Computed values

formula & space group & case & theory & result & measured \\
\hline
CsRbPdSe2 & C2/m & C2/m order with 36% unlike pairs & HSE06 & density 5.120 g/cc; average nearest-neighbor distance 2.923 Å; a 15.53 Å; lattice parameter b 7.797 Å; cell length c 11.18 Å; lattice parameter β (conventional cell) 112.2 degrees & - \\
CrAl₁₂ & Im3̄ & - & PBEsol & density 3.009 g/cc; average nearest-neighbor distance 2.657 Å; a 7.458 Å; average distance from the Al site to its 11 nearest neighbors 2.783 Å & - \\
FeNi₃S₄ & P4̄3m & +2% biaxial strain in the (001) plane & PBEsol & density 4.541 g/cc; average nearest-neighbor distance 2.163 Å; d_min(Fe–first shell) 2.150 Å; longest Fe bond length in the first coordination shell 2.150 Å; strain along the (001) plane normal -1.000 % & - \\
FeCuNi₅ & Imm2 & - & PBEsol & density 9.217 g/cc; average nearest-neighbor distance 2.443 Å; a 2.462 Å; lattice parameter b 3.510 Å; cell length c 17.22 Å; average distance from the Cu site to its 12 nearest neighbors 2.479 Å & - \\
BaPdNiAl₅ & Imm2 & - & r2SCAN & density 4.758 g/cc; average nearest-neighbor distance 2.544 Å; a 4.121 Å; lattice parameter b 7.236 Å; cell length c 10.24 Å; average distance from the Pd site to its 7 nearest neighbors 2.545 Å & - \\
Ni₂Pd₄Cu₃Sn₃ & P3m1 & - & r2SCAN & density 10.21 g/cc; average nearest-neighbor distance 2.584 Å; a 4.369 Å; cell length c 10.73 Å; mean distance between the Pd site and its first-shell neighbors 2.839 Å & - \\
Lu₃O₄At & P4/mmm & - & HSE06 & density 9.373 g/cc; average nearest-neighbor distance 2.356 Å; a 3.900 Å; cell length c 9.305 Å; mean distance between the Lu site and its first-shell neighbors 2.252 Å & - \\
FePdB₂ & Imma & spins alternating (010) planes & PBEsol & density 8.567 g/cc; average nearest-neighbor distance 1.989 Å & - \\
PtCuGaMg & F4̄3m & - & r2SCAN & density 10.12 g/cc; average nearest-neighbor distance 2.659 Å; a 6.141 Å; average distance from the Mg site to its 8 nearest neighbors 2.659 Å & - \\
MgZn₃Se₄ & P4̄m2 & - & PBEsol & density 4.777 g/cc; average nearest-neighbor distance 2.462 Å; a 4.032 Å; cell length c 11.47 Å; average distance from the Mg site to its 4 nearest neighbors 2.550 Å & - \\
NaBaAgGeS₄ & I4̄ & - & PBEsol & density 4.128 g/cc; average nearest-neighbor distance 2.455 Å; a 6.929 Å; cell length c 7.859 Å; average distance from the Ge site to its 4 nearest neighbors 2.225 Å & - \\
BrI & F4̄3m & - & rev-vdW-DF2 & density 3.465 g/cc; average nearest-neighbor distance 3.181 Å; shortest I nearest-neighbor distance 3.181 Å & BrI (orthorhombic, Cmc21): density 4.3 g/cm³ (298 K) \\
Mg2Co10As3P & C2 & - & PBEsol & density 7.514 g/cc; average nearest-neighbor distance 2.296 Å; a 7.264 Å; lattice parameter b 9.230 Å; cell length c 6.619 Å; lattice parameter β (conventional cell) 117.1 degrees & - \\
CaAuAs & P6̄2m & - & r2SCAN & density 8.176 g/cc; average nearest-neighbor distance 2.785 Å; a 7.188 Å; cell length c 4.248 Å; shortest Au nearest-neighbor distance 2.686 Å & - \\
Ru3Ni & I4/mmm & at 2 GPa & PBEsol & density 11.92 g/cc; average nearest-neighbor distance 2.586 Å; mean distance between the Ru site and its first-shell neighbors 2.727 Å & - \\
Hf2TaWC4 & C2/m & - & r2SCAN & density 13.92 g/cc; average nearest-neighbor distance 2.235 Å; a 10.62 Å; lattice parameter b 3.184 Å; cell length c 5.512 Å; lattice parameter β (conventional cell) 99.90 degrees & - \\
MnPd2Al & I4/mmm & - & PBEsol & density 8.720 g/cc; average nearest-neighbor distance 2.663 Å; a 3.988 Å; cell length c 7.059 Å; average distance from the Al site to its 12 nearest neighbors 2.715 Å & - \\
Ba₂TiO₂S₂ & P2₁/m & - & r2SCAN & density 4.184 g/cc; average nearest-neighbor distance 2.181 Å; a 6.510 Å; lattice parameter b 5.988 Å; cell length c 8.648 Å; lattice parameter β (conventional cell) 99.67 degrees & - \\
VMn & Imma & - & r2SCAN & density 7.536 g/cc; average nearest-neighbor distance 2.454 Å; a 2.851 Å; lattice parameter b 3.995 Å; cell length c 8.194 Å; average distance from the Mn site to its 8 nearest neighbors 2.470 Å & - \\
Zn2Ge3 & C2/m & - & PBEsol & density 6.747 g/cc; average nearest-neighbor distance 2.604 Å; a 5.671 Å; lattice parameter b 4.782 Å; cell length c 6.329 Å; lattice parameter β (conventional cell) 90.93 degrees & - \\
Rb₅RhSO₂ & P4/mmm & - & r2SCAN & density 3.474 g/cc; average nearest-neighbor distance 2.579 Å; a 5.550 Å; cell length c 9.225 Å; average distance from the S site to its 12 nearest neighbors 3.742 Å & - \\
Hg₃Cu₇ & C2/m & - & r2SCAN & density 12.06 g/cc; average nearest-neighbor distance 2.613 Å; a 13.99 Å; lattice parameter b 3.947 Å; cell length c 5.406 Å; lattice parameter β (conventional cell) 105.1 degrees & - \\
MgSnCl₆ & P312 & - & HSE06 & density 3.139 g/cc; average nearest-neighbor distance 2.465 Å; a 6.171 Å; cell length c 5.707 Å; average distance from the Cl site to its 2 nearest neighbors 2.499 Å & - \\
PbZn₃SeTe₃ & Amm2 & - & r2SCAN & density 5.869 g/cc; average nearest-neighbor distance 2.622 Å; a 4.253 Å; lattice parameter b 10.60 Å; cell length c 10.86 Å; average distance from the Pb site to its 4 nearest neighbors 3.128 Å & - \\